Calculations on the band of the O-H stretch of hydrogen-bonded OH bonded to Si (mixed with the O-H stretch of hydrogen-bonded OH bonded to Ge; the lower in wavenumber of 2 such; one mode per cell) at the reacting site before the step Ge-O-H* + Hf(NMe2)4 → Ge-O-Hf(NMe2)3* + HNMe2 (earlier: GeCl4 binds at O-H and loses Cl as HCl, then H2O replaces the grafted group's Cl with OH, releasing HCl (three times)) on OH-terminated α-cristobalite SiO2(101) with 4.9 single Si-OH groups per nm² (1.6 nm² supercell) with DFT (PBEsol) (remark: not checked against measurements) yield an infrared intensity (per cell, field normal to the surface) of 150 km/mol.